Simulation summary

According to r²SCAN, the Si-vacancy pair (Si(Al)–V(Al)) in wurtzite AlN (charge -2, C1 symmetry, atom: the defect's Si, with 4 N as neighbours) has a largest principal self-force constant with all other atoms frozen of 41.9 eV/Å², an on-site IFC (intermediate axis, other atoms fixed) of 28.5 eV/Å² and a minimum principal value of the onsite force-constant tensor Φii (all other atoms clamped) of 26.1 eV/Å².